Relaxed structures from a DFT study of the reaction SiH2I2* → SiHI2* + H* on Si-terminated tetragonal WSi2(112) precovered with 4.8 CH3 per nm²

They can include metastable forms and reference structures, such as a clean host or a free molecule. Learned potentials proposed many of the starting structures, and made any amorphous part.

A slab (C6H18Si60W24), relaxed in rev-vdW-DF2 with the first 48 atoms held:
108
Lattice="12.8777 0 0 -3.2607 9.6582 0 0 0 27.5" pbc="T T F"
Si 3.079 3.092 6
Si 9.518 3.092 6
Si -0.154 6.311 6
Si 6.285 6.311 6
Si 3.051 9.531 6
Si 9.49 9.531 6
Si 5.51 2.3 6.67
Si 11.949 2.3 6.67
Si 2.276 5.519 6.67
Si 8.715 5.519 6.67
Si -0.957 8.739 6.67
Si 5.482 8.739 6.67
W 1.479 1.485 7.322
W 7.918 1.485 7.322
W 4.685 4.705 7.322
W 11.124 4.705 7.322
W 1.451 7.924 7.322
W 7.89 7.924 7.322
Si 3.887 0.671 7.973
Si 10.326 0.671 7.973
Si 0.654 3.89 7.973
Si 7.093 3.89 7.973
Si 3.86 7.109 7.973
Si 10.299 7.109 7.973
Si 3.085 3.098 8.643
Si 9.524 3.098 8.643
Si -0.148 6.317 8.643
Si 6.29 6.317 8.643
Si 3.057 9.537 8.643
Si 9.496 9.537 8.643
W 5.493 2.283 9.294
W 11.932 2.283 9.294
W 2.26 5.503 9.294
W 8.699 5.503 9.294
W -0.973 8.722 9.294
W 5.465 8.722 9.294
Si 1.462 1.468 9.946
Si 7.901 1.468 9.946
Si 4.668 4.688 9.946
Si 11.107 4.688 9.946
Si 1.435 7.907 9.946
Si 7.874 7.907 9.946
Si 3.893 0.676 10.616
Si 10.332 0.676 10.616
Si 0.66 3.896 10.616
Si 7.099 3.896 10.616
Si 3.866 7.115 10.616
Si 10.304 7.115 10.616
W -0.158 6.31 11.232
W 3.081 3.099 11.258
W 9.525 3.103 11.267
W 6.285 6.32 11.26
W 3.056 9.53 11.263
W 9.499 9.541 11.253
Si 5.506 2.313 11.887
Si 11.938 2.313 11.899
Si 2.283 5.48 11.872
Si 8.726 5.517 11.899
Si -0.962 8.708 11.906
Si 5.479 8.738 11.886
Si 11.148 4.73 12.739
Si 1.409 7.967 12.657
Si 1.454 1.459 12.779
Si 7.885 1.464 12.83
Si 4.645 4.677 12.828
Si 7.867 7.897 12.783
W 3.904 0.694 13.135
W 10.343 0.682 13.131
W 7.112 3.912 13.132
W 0.667 3.904 13.169
W 3.881 7.148 13.167
W 10.329 7.135 13.159
Si 9.451 9.492 13.847
Si 3.012 3.053 13.894
Si 9.492 3.077 13.861
Si 6.243 6.286 13.858
Si 2.997 9.521 13.875
Si 1.91 5.968 14.209
Si 12.031 2.252 14.526
Si 5.494 2.405 14.503
Si 8.659 5.659 14.53
Si -0.511 6.075 14.489
Si -0.929 8.807 14.505
Si 5.482 8.858 14.513
C -0.727 5.635 16.337
C 11.999 2.102 16.434
C 5.503 2.404 16.406
H -1.391 4.763 16.416
C 8.508 5.643 16.431
C 5.46 8.843 16.415
C -1.007 9.073 16.395
H 2.146 0.499 16.566
H 11.899 1.043 16.718
H 7.627 5.067 16.749
H 8.536 0.207 16.783
H 4.783 1.683 16.819
H 6.514 2.153 16.766
H 5.252 3.413 16.768
H 0.24 5.362 16.787
H 8.41 6.68 16.792
H 4.69 8.167 16.811
H 6.448 8.525 16.786
H 0.044 2.509 16.873
H 11.141 2.646 16.856
H 9.405 5.209 16.897
H -1.171 6.457 16.913
H -1.851 8.552 16.87
H -0.066 8.749 16.865
